According to r2SCAN+rVV10 on rev-vdW-DF2 geometries, Na adatom on a free-standing 1H-TaS₂ monolayer with a V_S2 column vacancy (top and bottom S of the same column missing) (remark: not checked against measurements; noisy, as this method makes the sheet falsely magnetic) has a barrier to pass through the sheet from where it lands of 3.37 eV.
At the r2SCAN+rVV10 level, one Ir atom on free-standing graphene with a four-atom hole (one C and its three neighbours) (remark: not checked against measurements; the atom falls into the opening, which then holds it; leaving the opening costs more) shows a barrier to pass through the sheet from where it lands of 0.00 eV.
At the rev-vdW-DF2 on r2SCAN+rVV10 geometries level, an isolated Pd atom on unsupported graphene with a divacancy whose rim has 4 C sites occupied by O (remark: not checked against measurements) shows a barrier to pass through the sheet from where it lands of 2.20 eV.
According to HSE06+rVV10 on r2SCAN+rVV10 geometries, one Ti adatom on unsupported graphene with one missing C atom, under 2% biaxial tension (remark: not checked against measurements; leaving the opening costs more) has a barrier to pass through the sheet from where it lands of 3.49 eV.
According to HSE06+rVV10 on r2SCAN+rVV10 geometries, single Bi atom on freestanding monolayer h-BN with a tetravacancy (one B and its three nearest neighbours missing) (remark: not checked against measurements) has a barrier to pass through the sheet from where it lands of 3.18 eV.
At the rev-vdW-DF2 on r2SCAN+rVV10 geometries level, individual Cr atom on a free-standing 1H-MoSe₂ monolayer in which O occupies one Se site of the upper Se plane (remark: not checked against measurements; assumes that the spin changes freely) shows a barrier to pass through the sheet from where it lands (from above) of 1.44 eV and a barrier to pass through the sheet from where it lands (from below) of 1.14 eV.
At the RPBE on r2SCAN+rVV10 geometries level, individual Sn atom on a free-standing 1H-WSe₂ monolayer in which O occupies one Se site of the upper Se plane (remark: not checked against measurements; assumes that the spin changes freely) shows a barrier to pass through the sheet from where it lands (from above) of 5.23 eV and a barrier to pass through the sheet from where it lands (from below) of 5.26 eV.
At the RPBE on rev-vdW-DF2 geometries level, single K atom on freestanding pristine monolayer 1H-TaS₂ (remark: not checked against measurements) shows a barrier to pass through the sheet from where it lands of 8.18 eV.
According to rev-vdW-DF2 on r2SCAN+rVV10 geometries, Pd adatom on freestanding h-BN monolayer with a B vacancy, biaxially stretched by 2% (remark: not checked against measurements; leaving the opening costs more) has a barrier to pass through the sheet from where it lands of 1.33 eV.
According to rev-vdW-DF2 on r2SCAN+rVV10 geometries, one cadmium atom on a free-standing graphene sheet with a single carbon vacancy (remark: not checked against measurements) has a barrier to pass through the sheet from where it lands of 4.26 eV.
At the rev-vdW-DF2 on r2SCAN+rVV10 geometries level, single In atom on unsupported graphene with a six-carbon hole (one ring) functionalized with F, one per rim atom on all 6 rim atoms (remark: not checked against measurements; may not be converged; a trap on the path costs more to leave) shows a barrier to pass through the sheet from where it lands of 0.64 eV.
At the r2SCAN+rVV10 level, one Ir atom on free-standing monolayer 1H-MoS2 with a 21.8° tilt boundary of pentagons and heptagons, with Mo-Mo bonds (remark: not checked against measurements; assumes that the spin changes freely; leaving the opening costs more) shows a barrier to pass through the sheet from where it lands of 1.11 eV and a barrier to pass through the sheet from its deepest site of 1.19 eV.